Task: estimate the HSE06 result for Sn_Ga-Vac_Ga in alpha-GaN (charge +1, spin 3/2, about Cs symmetry, nucleus: N with 3 Ga at 1.93 to 1.94 Å, with the most spin, mean of 2 alike) (remark: the ground state is unsure).
Answer: atomic p spin population ρp (PAW sphere) 0.547 electrons

Q: What does optB88-vdW//rev-vdW-DF2 give for Cl transfer to the surface (WO2Cl2* → WO2Cl* + Cl*) on the Si-terminated (112) slab of tetragonal WSi2 with a preadsorbed H layer of 7.2 atoms nm⁻² (simulation cell of 1.24 nm² in the surface plane) (remark: the same calculation in rev-vdW-DF2 missed its lab check on clean surfaces' barriers; the layer rearranges into a higher form than its reference, and a lower one may exist; the saddle has no imaginary mode on a rigid slab)?
A: The barrier height from the adsorbed reactant to the transition state is 0.70 eV.

Task: estimate the rev-vdW-DF2 result for the surface reaction Al(CH3)Cl_ads → Al(CH3)_ads + Cl_ads on single-crystal Ni(111) (remark: the saddle is mainly another motion than the bond's breaking).
Answer: breaking Al-Cl bond distance at the TS 2.37 angstrom, imaginary frequency of the transition state (magnitude, rigid slab) 38 1/cm, net atomic Bader charges summed over the adsorbate in the transition state 0.64 e and ZPE correction to Ea,fwd -0.01 eV

Q: What does PBEsol give for the band of the Hf-O stretch of OH bonded to two Hf (one mode per cell) at the reacting site after the step O-H* + HfCl4 → O-HfCl3* + HCl on amorphous HfO2 surface with 6.7 OH groups per nm² (lateral cell size 1.2 nm²) (remark: such values missed their lab check in r2SCAN+rVV10; one small patch, and a learned potential made the glass; the product may have lower forms; less sure, as it couples to atoms that were held)?
A: The harmonic frequency ω is 534 1/cm.

Task: estimate the HSE06 ΔSCF on r2SCAN+rVV10 geometries result for a Cl atom (bonded to Zr; accepting 2 H bonds from O; one of 4 alike) of intact adsorbed ZrCl4 on (0001)-oriented β-Si3N4 with surface concentrations of 6.0 × 10¹⁴ OH/cm² and 6.0 × 10¹⁴ NH/cm² (at a coverage of 0.67/nm²) (remark: not checked against measurements; the surface is metastable, as it has a lower form; a bond of the surface opens).
Answer: chemical shift ΔEb of the chlorine 2p3/2 binding energy relative to chlorine bonded to zirconium in ZrCl4 vapour -1.71 eV

Q: What does ωB97M-V/SMD//B3LYP-D4 give for the aqueous cleavage of the Si-N bond of SiF3-NHCH3 (a cluster model of SiCN) by HF with H3O⁺ (3 further explicit waters, etchant at 1 mol/L, its parts already together, associative path) (remark: this method missed its lab check)?
A: The Gibbs free energy of the reactant complex relative to the separated reactants at 25 °C is 32.1 kJ mol⁻¹, the free energy of intermediate 1 (adduct) at 25 °C with respect to the separated reactants is -33.1 kJ mol⁻¹, the relative free energy at 25 °C of the adduct formed as the second intermediate, with the sum of the isolated reactants set to zero is -77.4 kJ mol⁻¹, the Gibbs free energy of TS3 (Si-N bond cleavage and H transfer) relative to the separated reactants at 25 °C is -4.7 kJ mol⁻¹ and the relative Gibbs energy of the post-reaction complex (25 °C, separated reactants as zero) is -114.0 kJ mol⁻¹.

Q: What does r2SCAN-D4//ωB97X-D3(BJ) give for the gas-phase oxidative addition WCp2 + SiH2Cl2 → W(SiH2Cl)Cp2Cl (remark: the same calculation in ωB97M-V missed its lab check on transition metals' reaction enthalpies; strong spin-orbit coupling is left out)?
A: The heat of reaction ΔH at 298 K is -174.5 kJ mol⁻¹.

Q: What does RPBE give for Ti substituting for Al at the Σ7 (321)[-111] symmetric tilt grain boundary in CsCl-type RuAl (one solute atom per 1.00 nm²) (remark: not checked against measurements)?
A: The Rice-Wang change in work of separation per solute atom, solute at its most stable site on either fracture surface (negative if embrittling) is -0.08 eV.

Task: estimate the r2SCAN ΔSCF on r2SCAN+rVV10 geometries result for an O atom (in C4H12NO3Si; bonded to H and O; donating an H bond to O) of the adsorbed product of the step O-SiH2(NEt2)* + O3 → O-SiH(NEt2)(OOOH)* (earlier: SiH2(NEt2)2 binds at O-H and loses NEt2 as HNEt2) on (101) face of alpha-cristobalite SiO2 carrying 4.9 hydroxyls per square nanometre as single silanols (at a coverage of 0.61/nm²) (remark: its lab check passed, but had no case like this; the product may have lower forms).
Answer: initial-state contribution to the O 1s core-level shift relative to the substrate peak 1.94 eV

Task: estimate the DD-RSH-CAM result for the Nb_Al defect in AlSb (F-43m, #216) (remark: a charge may not be stable; a further charge may be stable).
Answer: lowest thermodynamically stable charge state -2 e

Task: estimate the rev-vdW-DF2 on r2SCAN+rVV10 geometries result for one Kr atom in InGaZnO4 (amorphous) (remark: not checked against measurements; a learned potential made the glass; in some cells a lower path may be missing, or the gas only turns or shifts at the saddle, or one of the path's saddles is unconfirmed, so the barrier may be too low, or the energy may include a settling of the glass).
Answer: median diffusion activation energy ED (5 cells, maximum along the most favourable pathway through the glass, measured from the most stable site) 2.76 eV

Task: estimate the harmonic transition-state theory on optB88-vdW//rev-vdW-DF2 result for the reaction CH3CHCH2* → CH3CCH2* + H* on Al/Cu-terminated θ-CuAl2(101) (remark: the same calculation in rev-vdW-DF2 missed its lab check on barriers).
Answer: decadic logarithm of the forward rate coefficient in s⁻¹ at 200 °C 1.6, decadic logarithm of the forward rate coefficient in s⁻¹ at 300 °C 3.6, decadic logarithm of the forward rate coefficient in s⁻¹ at 400 °C 5.0, log10 of the reverse rate constant in s⁻¹ at 300 °C, per site at unit coverages 2.1 and log10 of the reaction probability per gas-surface collision at 300 °C -9.8